CrB-type AlHf, (0 2 1)-oriented surface
functional: DFT (r2SCAN)
E_vac − EF: 4.48 eV

monoclinic Ga3Cu3Te4Se2 (C2, no. 5), (1 1 -1)-oriented surface
functional: r²SCAN+rVV10
surface formation energy: 0.50 J/m^2

tetragonal Pt7Ti (I4/mmm, no. 139)
functional: DFT (r2SCAN)
volume per atom: 15.2 A^3/atom

tetragonal NiMgO2 (P4/mmm, no. 123), (0 0 1)-oriented surface
functional: r²SCAN+U
surface formation energy: 1.15 J/m^2

rhombohedral Ge8Te7Se (R3m, no. 160), (01-15)-oriented surface
functional: r²SCAN+rVV10
surface formation energy: 0.37 J/m^2

rhombohedral Re3TiSc2 (R-3m, no. 166)
functional: DFT (r2SCAN)
E_form: -0.34 eV/atom

orthorhombic Nb2Ba5O10 (Cmc21, no. 36)
functional: hybrid DFT (HSE06)
volume per atom: 17.2 A^3/atom

Hf2Zr3N4 (C2/m), (001) surface
functional: DFT (r2SCAN)
E_vac − EF: 3.27 eV

monoclinic V2Hf2C3 (C2/m, no. 12)
functional: DFT (r2SCAN)
E_form: -0.84 eV/atom

SrBi2Nb2O9 (Cmc21)
functional: DFT (r2SCAN)
hydrogenic acceptor binding energy: 18.9 meV
hydrogenic acceptor radius: 4.9 Å
static permittivity εs in the screened Coulomb potential of a point charge: 81.2

monoclinic MgNa4Si2Se6 (C2, no. 5)
functional: r²SCANh
E_form: -1.16 eV/atom

trigonal Bi4As2S3 (P-3m1, no. 164)
functional: r²SCAN+rVV10
lowest energy change on exchanging the positions of two dissimilar atoms: 1.22 eV